Calculated properties

| crystal | symmetry | case | theory | remark | result |
|---|---|---|---|---|---|
| BaIrNiGa intermetallic | R3m, No. 160 | - | r²SCAN+rVV10 | - | calculated bandgap energy 0.00 eV |
| indium aluminum nitride (InAl₂N₃) | P3̄m1, No. 164 | +1% uniaxial strain parallel to [11̄00] | r²SCAN | without LO-TO splitting | highest-frequency Γ mode without LO–TO splitting 725 cm^-1 |
| SrAgZn | P4/nmm | - | optB88-vdW | - | DOS within ~0.2 eV of E_F 0.564 states/eV per atom |
| W2Mo | P4/mmm | - | SCAN | - | DOS within ~0.2 eV of E_F 0.455 states/eV per atom |